Calculated properties

Within GGA-PBEsol, a (010) film of Au5Cu (about 8 Å thick ({11-20} on the underlying hexagonal axes), with Ag for the outermost Au) is found to have a theoretical energy band gap of 0.00 eV.
Within GGA-PBEsol, a (110) surface slab of Cs2NiRh2S4 (about 8 Å thick, orientation given in the ordered crystal's axes, with selenium in place of the outermost sulfur) is found to have a mean distance to the closest neighbouring atom of 2.509 angstrom, a separation of the outermost nuclei along the surface normal of 6.609 angstrom and a nearest-neighbour separation between a substitutional atom and the host film of 2.304 angstrom.
Bi2Br3LaO6Sn3 (space group Cm, monoclinic) was studied in r²SCAN, where its hole eff. mass (directional harmonic avg.) equals 1.184 m_e and its mixing enthalpy with respect to Fmm2 LaSnO2Br and Fmm2 BiSnO2Br equals -6.988 meV per atom.
Within HISS, a sheet of CaSn2O3 (space group Pnma) (1 layer) is found to have a VBM depth below vacuum of 5.57 eV.
Substitutional nickel on the gallium site in wurtzite GaP (on 1 of 18 sublattice sites) was studied in HSE06+SOC (remark: doubtful), where its total magnetization of the cell equals 2.996 μ_B and its largest local magnetic moment (spin contribution) equals 1.228 μ_B.
CaPb2SnTeS3 (space group Pm) was studied in HSE, where its cell volume per atom equals 27.9 Å³/atom.
Within r²SCAN, the (11-20) surface of MgBeZnTe3 (space group P3m1) (4.2 Å film) is found to have a surface energy γ of 0.25 J/m².
Neutral carbon on the nitrogen site (site 5 of 5) in CMo3N5Nb3 (space group P3m1, trigonal) (48-atom host supercell) was studied in HSE, where its DOS within ~0.4 eV of E_F equals 0.345 states/eV per atom.
a (001)-oriented Hf5Ru6Sn surface (space group Immm, orthorhombic) (6.8 Å thick layer) was studied in optB88-vdW, where its work function equals 4.88 eV.
A neutral vacancy on the niobium sublattice in Hf2N4NbZr (space group P4/mmm, tetragonal) (32-atom host supercell) was studied in PBEsol+DMFT, where its largest screened d-shell local moment in the paramagnetic phase equals 0.174 μ_B and its largest instantaneous d-electron local moment equals 1.616 μ_B.
Within r²SCAN, Pt substituting for Ru in RuAl5 (space group I4/mcm) (1 in 8) is found to have an energy of substitution of -1.03 eV.
A neutral Pt-on-Pd antisite in PtPdAl (space group Pnma) (24-atom cell) was studied in rev-vdW-DF2, where its DOS within ~0.4 eV of E_F equals 0.341 states/eV per atom.